Simulation summary

When GaInSb2 (C2/m) is calculated with DFT (PBEsol), the electronic DOS in a window of about ±0.2 eV centered on the Fermi energy is 0.419 states/eV per atom and the average band velocity magnitude at EF is 9.543 10⁵ m/s.

When a freestanding sheet of CoMoS2Se2 (uniaxial strain of +3% in the sheet plane, transverse to the shortest primitive vector, no Poisson relaxation) is calculated with DFT (PBEsol), the electronic DOS in a window of about ±0.2 eV centered on the Fermi energy is 0.557 states/eV per atom, the spin polarization near EF is 56.06 % and the largest local magnetic moment (spin contribution) is 0.746 Bohr magnetons.